Computed values

DFT-HSE06 gives an oxygen vacancy (V_O) in the vicinity of the β-Ga₂O₃(-201)/amorphous Al₂O₃ interface (at a depth of 3.4 Å in amorphous Al₂O₃ from interface 1, 3-fold coordinated by Al) (remark: one site in one model; a metastable level; this method missed its lab check) a vertical level above valence band of β-Ga2O3 (charge +1 to 0) of 4.84 eV, a relaxation energy after the vertical transition (charge +1 to 0) of 1.21 eV, a vertical level above valence band of β-Ga2O3 (charge 0 to +1) of 2.09 eV, a relaxation energy after the vertical transition (charge 0 to +1) of 1.53 eV and a mass-weighted displacement ΔQ between the charge states (+1/0) of 2.9 amu^½ Å.